Within MACE-MPA-0 (machine-learned potential), monoclinic Pt2Zr2Te2SSe5 [Pm] (remark: doubtful: it includes the strain energy of another functional's geometry) is found to have an alloy formation enthalpy from the Pm parent compounds Zr2Pt2S3Se5 and Zr2Pt2Te3Se5 of 27.45 meV/atom.